DFT results

bcc Mo symmetric tilt Σ9 (221)/[1-10] GB with Nb solute, one solute atom per 0.89 nm²
functional: RPBE
remark: only its sign in r2SCAN was checked against measurements
Rice-Wang embrittlement energy per solute atom, signed negative for embrittlers and positive for cohesion enhancers, solute at its lowest-energy site on either fracture surface: 0.28 eV